Calculations on Fe$_{W}$ in beta-O$_3$W (Pbcn) (1/8 substitution) with PBEsol+DMFT yield a long-time d-shell moment in the paramagnet (maximum over sites) of 2.083 μ_B and a highest instantaneous on-site magnetic moment of the d electrons of 2.542 μ_B.
Calculations on a (10-10)-oriented CaPd$_2$Sn surface (P6$_3$/mmc) (thickness t = 7.9 Å) with SevenNet-0 (machine-learned potential) yield a surface energy of 0.97 J m-2.
Calculations on neutral C$_{i}$ in hcp Cd (36-site supercell, all Δμ = 0 relative to the elemental phases) with DFT-LDA (remark: doubtful: it includes the strain energy of another functional's geometry) yield a ΔE$_f$ of 4.14 eV.
With GGA-PBEsol, we obtain for Sb substituting for V in Y2VO5 (C2/c) (1 in 4) a total spin moment per cell of 2 μ_B and a highest spin magnetic moment among all atomic sites of 0.656 μ_B.
With DFT-LDA, we obtain for Ga$_{Al}$ (site 1 of 2) in AlCu$_3$ (P3m1) (Ga doping level: 25%) (remark: doubtful: the k-mesh, or the interpolation on it, may be too coarse) a DOS within ~0.4 eV of E$_F$ of 0.297 states/eV per atom.
Calculations on FeNi$_3$ (P6$_3$/mmc) with LDA (VWN) yield a magnetic moment of 1.14 μB/atom. Experiment gives FeNi3 (Cu3Au type, Pm-3m) a saturation moment per atom of 1.2 μB (0 K, ordered state).
With rVV10, we obtain for a neutral Mg vacancy (site 2 of 2) in MgZn2O3 (Amm2) (24-atom cell) a total spin moment per cell of 1.997 μ_B and a highest spin magnetic moment among all atomic sites of 0.393 μ_B.
With r²SCAN, we obtain for the (10-10) surface of Sc3Zn4Si2 (P-62m) (11.1 Å film) a DOS within ~0.2 eV of E$_F$ of 0.354 states/eV per atom.
With HSE12s, we obtain for a (110)-oriented AuHfPd$_2$ surface (P4/mmm) (thickness t = 9.7 Å) a DOS within ~0.2 eV of E$_F$ of 0.359 states/eV per atom.
With r²SCAN, we obtain for a sheet of SbSeCl (P3m1) (4 layers) (remark: doubtful) a workfunction of 4.32 eV.
Calculations on a (11-20)-oriented As$_2$K$_3$Na$_2$Rb surface (P3m1) (thickness t = 13.3 Å) with HSE yield an average nearest-neighbor distance of 3.178 angstrom, a separation of the film's two opposite outermost atomic planes of 12.10 angstrom and a min. internuclear distance of 2.837 angstrom.
With TM, we obtain for a (010)-oriented As$_3$BiPd$_4$ surface (Imm2) (thickness t = 18.0 Å) a DOS within ~0.2 eV of E$_F$ of 0.521 states/eV per atom.
Calculations on the (11-20) surface of IrCo4Ni3 (P3m1) (6.3 Å film) with BLYP yield a workfunction of 3.95 eV.
Calculations on a (100)-oriented BiO$_5$RbSr$_2$ surface (Immm) (thickness t = 8.5 Å) with r2SCAN+D3(BJ) yield an ionization potential of 4.32 eV.
With HSE, we obtain for the (110) surface of Sn5S6 (C2/m) (11.8 Å film) (remark: doubtful: the cells may differ in a second way, such as a distortion that only some of them made, so their differences needn't come from the stated change) an ionization potential of 5.49 eV.
With r2SCAN+D4, we obtain for a two-dimensional structure of Bi$_2$Se$_2$Te (remark: doubtful) an electron affinity (EA) of 4.43 eV.